Ba₃Rh₂ZrO₉ (space group P6₃/mmc) was studied in r2SCAN meta-GGA, where its closest Rh–O contact distance equals 1.99 Å, its closest Zr–O contact distance equals 2.08 Å and its closest Ba–O contact distance equals 2.89 Å. La3MgAlS7 (space group P63) was studied in r2SCAN meta-GGA, where its closest Al–S contact distance equals 2.22 Å, its closest Mg–S contact distance equals 2.57 Å and its closest La–S contact distance equals 2.87 Å. Within r2SCAN meta-GGA, K₂YF₅ (space group Pnma) is found to have a closest Y–F contact distance of 2.18 Å and a closest K–F contact distance of 2.63 Å. ordered Ba₁.₅Ca₀.₅GeO₄ (space group P3̄m1) was studied in r2SCAN meta-GGA, where its closest Ge–O contact distance equals 1.72 Å, its closest Ca–O contact distance equals 2.29 Å and its closest Ba–O contact distance equals 2.43 Å. ordered Ba₁.₅Ca₀.₅SnO₃ (space group P3̄m1) was studied in r2SCAN meta-GGA, where its closest Sn–O contact distance equals 2.03 Å, its closest Ca–O contact distance equals 2.30 Å and its closest Ba–O contact distance equals 2.82 Å. Within r2SCAN meta-GGA, SrZrSiO5 (space group C2/c) is found to have a closest Si–O contact distance of 1.64 Å, a closest Zr–O contact distance of 2.00 Å and a closest Sr–O contact distance of 2.36 Å. CrMoO₄ (space group Cmmm) was studied in r²SCAN+U, where its closest Mo–O contact distance equals 1.91 Å and its closest Cr–O contact distance equals 1.97 Å. Within r²SCAN+U, LaCrSbO6 (space group Cc) is found to have a closest Cr–O contact distance of 1.84 Å, a closest Sb–O contact distance of 1.96 Å and a closest La–O contact distance of 2.41 Å. BaYSi₄N₇ (space group P6₃mc) was studied in r2SCAN meta-GGA, where its closest Si–N contact distance equals 1.70 Å, its closest Y–N contact distance equals 2.32 Å and its closest Ba–N contact distance equals 2.99 Å. Within r2SCAN meta-GGA, NaNiIO₆ (space group P312) is found to have a closest Ni–O contact distance of 1.87 Å, a closest I–O contact distance of 1.89 Å and a closest Na–O contact distance of 2.40 Å. Within r2SCAN meta-GGA, CaLaPd (space group I4mm) is found to have a closest La–Pd contact distance of 3.05 Å and a closest Ca–Pd contact distance of 3.15 Å. Within r2SCAN meta-GGA, KCuThS₃ (space group Cmcm) is found to have a closest Cu–S contact distance of 2.31 Å, a closest Th–S contact distance of 2.79 Å and a closest K–S contact distance of 3.23 Å. BaOsF₆ (space group R3̄) was studied in r2SCAN meta-GGA, where its closest Os–F contact distance equals 1.95 Å and its closest Ba–F contact distance equals 2.80 Å. Ba₄RhSbO₈ (space group Cmmm) was studied in r2SCAN meta-GGA, where its closest Sb–O contact distance equals 1.99 Å, its closest Rh–O contact distance equals 2.08 Å and its closest Ba–O contact distance equals 2.60 Å. bridgmanite (MgSiO3) (space group Pnma) was studied in r2SCAN meta-GGA, where its closest Si–O contact distance equals 1.78 Å and its closest Mg–O contact distance equals 2.02 Å. Zr₅ZnSn₃ (space group P6₃/mcm) was studied in r2SCAN meta-GGA, where its closest Zr–Zn contact distance equals 2.74 Å, its closest Zr–Zr contact distance equals 2.94 Å and its closest Zr–Sn contact distance equals 2.96 Å.